At the r2SCAN level, the (110) surface of Ca3Zr2O7 (I4/mmm) shows a valence band maximum below the vacuum level of 5.9 eV.
According to r2SCAN, Al4BaO7 (Pnma, No. 62) has a shear modulus of 35 GPa and a Young's modulus of 81 GPa.
According to r2SCAN, TaIr8 (I4/mmm) has a V/N of 15 Å^3/atom.
According to r2SCAN, CoTmGe (Pnma, No. 62) has a V/N of 17 Å^3/atom.
At the r2SCAN level, CuGd2KSe4 (Cmcm, No. 63) shows a bulk modulus B of 47 GPa.
According to r2SCAN+U, MgCu2SiO5 (C2/m, No. 12) has a V/N of 11 Å^3/atom.
According to r2SCAN, a (211) slab of chalcopyrite SnZnSb2 has a surface energy γ of 0.5 J/m².
At the HSE06+D3 level, TlKBr4 (Pnna, No. 52) shows a calculated E_gap of 2.9 eV.
At the r2SCAN level, trigonal GeSb4Te7 shows a r2SCAN λ_ep at 0.05 e⁻/atom doping of 1.27, an α²F-weighted log-average phonon energy from r2SCAN with 0.05 excess electrons per atom of 6.3 meV, a r2SCAN-based critical temperature for superconductivity in anisotropic theory under n-type doping of 0.05 electrons per atom of 7.9 K and a T_c at 0.05 e/atom electron doping (r2SCAN) of 7.9 K.
At the linear response in r2SCAN level, Y3SnN2 (P63/mmc) shows an electron-phonon coupling constant λ (r2SCAN) of 0.27.
At the r2SCAN level, GaY3Se2 (C2/m, No. 12) shows a crystallographic density D_x of 5.51 g cm⁻³, a decomposition energy ΔE_d (compound minus competing phases) of 27 meV per atom, a cohesive energy (E_coh) of 5.01 eV per atom and a DOS at the Fermi level of 0.26 per eV per atom.
According to PBEsol, Al2Sr3Si2 (Immm, No. 71) has a bulk modulus B of 46 GPa.
At the r2SCAN level, a (310) slab of GaY3N (Pm-3m, No. 221) shows a surface energy γ of 1.4 J/m².
According to r2SCAN, the (111) surface of LuP3O9 (Cc) (remark: may be polar) has a surface energy γ of 0.9 J/m².
According to r2SCAN+U with the gap of HSE06, with independent particles, Sn2MnO6 (P42/mnm, No. 136) has an extinction coefficient k of the film at 193 nm of 1.12 and a film n at 193 nm of 1.87.
According to r2SCAN, Zr3Ti3N (Fd-3m) has a shear modulus of 61 GPa and a Young's modulus of 158 GPa.
At the r2SCAN+rVV10 level, Li2RbBO3 (Pnma, No. 62) shows a net magnetization of 0.0 μB per atom.
According to HSE06, ordered Ga0.75Al0.25P (P-43m, No. 215) has a calculated smallest direct band-gap energy E_g,dir of 2.30 eV.
At the Boltzmann transport at a constant relaxation time (r2SCAN's bands fitted to HSE06's, with spin-orbit coupling) level, SnRhS (P21/c, No. 14) (temperature: 600, bands: hse06, doping: 19) shows a CRTA Seebeck coefficient α at n_h = 10¹⁹ cm⁻³ and T = 600 K of 392 μV/K, a transport effective mass at a hole density of 10¹⁹ cm⁻³ and 600 K of 0.47 m₀, a N_v*K* (p-type, 10¹⁹ cm⁻³, 600 K) of 3.6, a power factor S²σ at optimal hole doping at 600 K for a relaxation time of 10 fs of 29.9 μW/(cm K²), a (S²σ)_max for hole doping along the highest-PF axis (CRTA, τ = 10 fs, T = 600 K) of 33.7 μW/(cm K²) and a best-to-worst-axis S²σ ratio at 600 K, at the hole concentration that maximizes the best-axis S²σ of 1.2.
According to r2SCAN, RhBO3 (R-3c) (temperature: 500) has a c-axis κ_lat at 500 K from first-principles Boltzmann transport (r²SCAN) of 31.09 W/(m·K).
At the r2SCAN level, the (011) surface of Nb2Sb24O41 (P222) (remark: perhaps lowered by a distortion) shows a surface energy γ of 0.4 J/m².
According to derived from AMSET without the carriers' screening of phonons (r2SCAN's bands fitted to HSE06's, with spin-orbit coupling), and from the phonons' Boltzmann equation (r2SCAN), chalcopyrite LiInSe2 (I-42d) has a dimensionless figure of merit at 600 K, optimised over electron concentration, with the phonon thermal conductivity scaled from 300 K of 0.057.
According to r2SCAN+rVV10, In3Pd2Dy3 (Cmcm, No. 63) has a crystallographic density D_x of 9.38 g cm⁻³, a decomposition energy ΔE_d (compound minus competing phases) of 100 meV per atom and a DOS at the Fermi level of 0.70 per eV per atom.
At the r2SCAN+U, with HSE06's ε∞ level, V2In2O7 (I41md, No. 109) shows a maximum phonon frequency ω_max at Γ (with NAC) of 785 cm-1.